Computed values

At the r²SCAN+D3(BJ) level, monoclinic Zr3SnSeTe7 (Pm, monoclinic) shows a density ρ of 6.056 g/cm^3, a mean NN distance of 2.850 angstrom, an a-axis lattice constant of 7.036 angstrom, a unit cell dimension b of 3.955 angstrom, a cell length c of 13.44 angstrom and a lattice angle β of the conventional cell of 90.39 degrees.